| compound | space group | case | theory | result |
|---|---|---|---|---|
| HfAuAl | P-6m2 | - | SCAN | DOS within ~0.2 eV of EF 0.465 states/eV per atom; average Fermi velocity 5.348 10⁵ m/s |
| Ag2CdPbTe4 | I-42m | - | r²SCAN | DOS within ~0.2 eV of EF 0.206 states/eV per atom |
| TiMoRu2 | Cmcm | on the lattice of TiTaRu2 | HSE06 | DOS within ~0.2 eV of EF 0.613 states/eV per atom |
| Pt3SiGe4 | R3m | - | PBEsol | DOS within ~0.2 eV of EF 0.398 states/eV per atom |
| Au3Cu5 | Cmmm | +2.4% biaxial strain in the (001) plane | r2SCAN+SOC | DOS within ~0.2 eV of EF 0.255 states/eV per atom; strain energy 5.334 meV per atom; avg. in-plane stress (+ = tension) 2.312 GPa |
| BaCaCu2Ag2 | P-3m1 | - | PBEsol | DOS within ~0.2 eV of EF 0.353 states/eV per atom; direction-averaged Drude plasma frequency 4.174 eV; ab-plane unscreened plasma frequency 4.620 eV; mean ρ0 × λ over crystal directions 20.02 10⁻¹⁶ Ω m²; bulk resistivity × MFP, basal plane 16.78 10⁻¹⁶ Ω m² |
| Y2ZnIn | Fm-3m | +1.5% biaxial strain in the (110) plane | PBEsol | DOS within ~0.2 eV of EF 0.746 states/eV per atom; average Fermi velocity 3.114 10⁵ m/s; strain energy 4.416 meV per atom; avg. in-plane stress (+ = tension) 1.945 GPa |
| SrCaRh4Sn4 | Cmmm | - | TM | DOS within ~0.2 eV of EF 0.404 states/eV per atom |
| Sn2Ge3C | Cm | - | LDA | DOS within ~0.2 eV of EF 0.072 states/eV per atom |
| Ga4Pb | I4/m | on the lattice of Al4Pb | r²SCAN | DOS within ~0.2 eV of EF 0.390 states/eV per atom |
| CuGeP2 | I-42d | - | PBEsol | DOS within ~0.2 eV of EF 0.484 states/eV per atom |
| RhCu2Al4 | Cmmm | - | r²SCAN | DOS within ~0.2 eV of EF 0.234 states/eV per atom; VRH shear modulus G 90.35 GPa; Hill-averaged Young's modulus 223.5 GPa; Poisson's ratio from the Hill-averaged bulk and shear moduli 0.237; longitudinal wave speed cL in a polycrystal 6.821 km s⁻¹; transverse sound velocity vt of the polycrystalline aggregate 4.006 km s⁻¹ |